Calculations on the point defect $\mathrm{Cd_{As}}$ in rhombohedral As$_2$Te$_3$ (1/14 substitution) with r²SCAN+D4 yield a calculated widest gap near the Fermi level of 0.517 eV and a calculated gap between filled and empty levels of 0.000 eV. As measured, undoped As2Te3 (monoclinic, C2/m) has a band gap of 1.0 eV (0 K).
With DFT (PBEsol), we obtain for a (10$\bar{1}$0) slab of MnIr$_3$Al$_2$ (P$\bar{3}$m1) (7.3 Å thick layer) a net moment of 0.57 μB/atom.
Calculations on a (111) slab of K2PtCl6-type Rb$_2$HfCl$_6$ (11.7 Å thick layer) with r²SCAN+rVV10 yield an electron affinity of 2.59 eV.
Calculations on the point defect $\mathrm{Ca_{Y}}$ (site 2 of 2) in YPtAs (P6$_3$/mmc) (25% Ca doping) with optPBE-vdW yield a density of states within about 0.4 eV of the Fermi level of 0.332 states/eV per atom.